Computed values

formula; space group; system; theory; remark; total magnetization of the cell [μ_B]; largest on-site spin moment [μ_B]
Cu2CrGaO4; C2/m, monoclinic; Zn_Cu, site fraction 1/8; GGA-PBEsol; -; 0.906; 2.485
Mg2Cd3SSe4; Imm2, orthorhombic; As_Se (next to 1 Cd and 3 Mg), site fraction 1/12; GGA-PBEsol; doubtful: it relaxed to a cell whose proportions differ from the given one's by over 8%; 0.671; 0.209
chalcopyrite copper gallium diselenide; I-42d, tetragonal; Fe_Ga, site fraction 1/8; r²SCAN; -; 5; 3.618
RhPoBr; -; neutral V_Rh in a sheet, supercell of 36 atoms; DFT-LDA; -; 0.999; 0.382
Mn2O3 (manganese sesquioxide); Ia-3, cubic; neutral H_i, supercell of 40 atoms; optB86b-vdW+U; -; 63; 4.029
wolframite indium tantalate; -; Pt_In, 25% Pt doping; r2SCAN+D3(BJ)-ATM; -; 1; 0.572
Cd5ZnS5Te; P3m1, trigonal; Tl_Cd (site 3 of 5), site fraction 1/20; GGA-PBEsol; doubtful: the moment doesn't fit the electron count, so bands are partly filled on this k-mesh; 0.774; 0.138
K2SrSnBr6; R3, rhombohedral; neutral K_i, supercell of 30 atoms; HLE17; -; 1; 0.388
In4Al3As4Sb3; R3m, rhombohedral; neutral V_Al (next to 1 As and 3 Sb), supercell of 42 atoms; GGA-PBEsol; doubtful: it relaxed to a cell whose proportions differ from the given one's by over 8%; 0.352; 0.059
Cd25Fe2S27; R3m, rhombohedral; two solute atoms far from each other; optPBE-vdW; doubtful: the moment doesn't fit the electron count, so bands are partly filled on this k-mesh; 8.751; 3.495
Ca3SiO; Pm-3m; neutral Si vacancy, 40-atom cell; r²SCAN; doubtful: the moment doesn't fit the electron count, so bands are partly filled on this k-mesh; 1.844; 0.033
wolframite-type ScNbO4; P2/c; Li substituting for Sc, 1 in 8; r2SCAN+rVV10; -; 2; 0.652
Cs2NaFeBr6; I4/mmm, tetragonal; Ra_Cs, site fraction 1/6; r2SCAN50; not the ground state; 14; 4.270
WMo2VTe8; Pmm2, orthorhombic; Cl_Te (site 3 of 4), site fraction 1/16; HSE; -; 1; 1.840
NaLaTi2O6 (sodium lanthanum titanate); R3, rhombohedral; neutral V_Ti (site 2 of 2), supercell of 40 atoms; r2SCAN-L; doubtful: the cell isn't fully relaxed; 4.002; 0.564
NaCuMnSe2; Cm, monoclinic; Ag_Cu, site fraction 1/6; r2SCAN+rVV10; -; 0.000; 4.309
CuZn3InS5; P1, triclinic; Si_In (site 1 of 2), site fraction 1/4; GGA-PBEsol; doubtful: the moment doesn't fit the electron count, so bands are partly filled on this k-mesh; 0.750; 0.150
CaFAt; -; Na_Ca in a sheet, site fraction 1/8; HISS; doubtful; 0.500; 0.061
GaAl6P2As5; R3m, rhombohedral; Sn_Al (site 6 of 6), site fraction 1/18; r²SCAN; doubtful; 0.250; 0.042
BaNpP2O8; C2/c, monoclinic; neutral V_O (site 3 of 4), supercell of 48 atoms; r²SCAN; -; 12; 3.069
Zn3S2Te; P63mc, hexagonal; As_Te, site fraction 1/6; r2SCAN+D3(BJ)-ATM; doubtful; 0.171; 0.037
Rb2KTlBr4; P2/m, monoclinic; neutral V_Rb (site 1 of 2), supercell of 32 atoms; GGA-PBEsol; -; 1; 0.119
GeCu2O4; C2/c, monoclinic; Sn_Ge, site fraction 1/4; GGA-PBEsol; doubtful: it relaxed to a cell whose proportions differ from the given one's by over 8%; 0.000; 0.554
W2Fe3Al2; R3m, rhombohedral; Ni_Fe (site 1 of 3), site fraction 1/12; DFT-LDA; doubtful; 0.443; 0.065